- amorphous Ga-Zn oxide (Ga:Zn = 5:1), O atom (bonded to 2 Ga and 2 Zn at 1.91 to 2.12 Å), defect-free, quenched sample 4: r²SCAN with semicore states (remark: such values missed their lab check; a learned potential made the glass) ¹⁷O quadrupolar coupling constant C_Q -2.35 MHz